Calculated properties

pyrochlore-type indium disilicate, substitutional mercury impurity at the indium site, 1/8 substitution | DFT-r2SCAN | cell spin magnetic moment: 0.999 μB | largest on-site spin moment: 0.117 μB
8H-silicon carbide, substitutional palladium impurity at the silicon site (site 1 of 4), dopant: Pd, 12.5% | TASK (remark: doubtful) | cell spin magnetic moment: 0.423 μB | largest on-site spin moment: 0.124 μB